First-principles data

## Ca2Pt2Cd (space group Immm)
GGA-PBEsol results
remark: not checked against measurements
squared Drude plasma energy (along a): 31.8 eV²
squared Drude plasma energy (along b): 25.7 eV²
squared Drude plasma energy (along c): 17.8 eV²